{"compound": "FeNb3", "space_group": "Pm-3n", "method": "r²SCAN", "bulk modulus B_0 [GPa]": 172}